First-principles data

We ran r²SCAN with the RPA's correction on Ti2Al5Si in P-4m2 and found that its mean energy of a vacancy set including the random-phase approximation correction is 1.56 eV.

We ran r²SCAN with the RPA's correction on the Re-Pt compound RePt2 in Immm, no. 71 and found that its mean energy of a vacancy set including the random-phase approximation correction is 1.61 eV.

When the Hf-Au compound HfAu3 in I4/mmm, no. 139 is calculated with r²SCAN with the RPA's correction, the mean energy of a vacancy set including the random-phase approximation correction is 1.32 eV.

When the yttrium ruthenium silicide YRu2Si2 in I4/mmm, no. 139 is calculated with r²SCAN with the RPA's correction, the mean energy of a vacancy set including the random-phase approximation correction is 3.15 eV.

When the zirconium manganese germanide ZrMnGe in P4/nmm, no. 129 is calculated with r²SCAN with the RPA's correction, the mean energy of a vacancy set including the random-phase approximation correction is 2.43 eV.

When B31 nickel monosilicide is calculated with r²SCAN with the RPA's correction, the mean energy of a vacancy set including the random-phase approximation correction is 1.34 eV.

We ran r²SCAN with the RPA's correction on the Tm-Au compound TmAu3 in I4/mmm, no. 139 and found that its mean energy of a vacancy set including the random-phase approximation correction is 1.02 eV.

When PdAu3 in I4/mmm is calculated with r²SCAN with the RPA's correction, the mean energy of a vacancy set including the random-phase approximation correction is 1.18 eV.

We ran r²SCAN with the RPA's correction on the Sc-Zr-Al compound ScZr2Al in P4/mmm, no. 123 and found that its mean energy of a vacancy set including the random-phase approximation correction is 2.12 eV.

When the Ca-Pd compound CaPd5 in P6/mmm, no. 191 is calculated with r²SCAN with the RPA's correction, the mean energy of a vacancy set including the random-phase approximation correction is 1.55 eV.

When the Cs-Au compound CsAu5 in P6/mmm, no. 191 is calculated with r²SCAN with the RPA's correction, the mean energy of a vacancy set including the random-phase approximation correction is 0.88 eV.

We ran r²SCAN with the RPA's correction on the La-Hf-Ir compound LaHf2Ir2 in I4/mmm, no. 139 and found that its mean energy of a vacancy set including the random-phase approximation correction is 3.12 eV.

We ran r²SCAN with the RPA's correction on triiron silicide in Pm-3m, no. 221 and found that its mean energy of a vacancy set including the random-phase approximation correction is 1.72 eV.

When ZrPt5Al in P4/mmm is calculated with r²SCAN with the RPA's correction, the mean energy of a vacancy set including the random-phase approximation correction is 1.96 eV.

We ran r²SCAN with the RPA's correction on TiAl3-type TaPd3 and found that its mean energy of a vacancy set including the random-phase approximation correction is 2.00 eV.

We ran r²SCAN with the RPA's correction on full-Heusler Pd2TiSn and found that its mean energy of a vacancy set including the random-phase approximation correction is 0.90 eV.